First-principles data

Q: What does r²SCAN give for a dilute Pt impurity in hexagonal YSi$_{2}$ (yttrium disilicide) [P6/mmm, No. 191]?
A: The heat of solution of Pt is -3.42 eV, the heat of solution of Pt at saturation is -0.75 eV and the change of volume by one atom of Pt is -0.4 Å³.

Q: What does r²SCAN give for a dilute Pt impurity in alpha-iron disilicide?
A: The heat of solution of Pt is 0.09 eV, the heat of solution of Pt at saturation is 1.38 eV and the change of volume by one atom of Pt is 5.0 Å³.

Task: estimate the r²SCAN result for a dilute Pt impurity in tetragonal Co1 Ni1 Si4 [P4/mmm, No. 123].
Answer: heat of solution of Pt -1.24 eV, heat of solution of Pt at saturation 0.14 eV and change of volume by one atom of Pt 9.8 Å³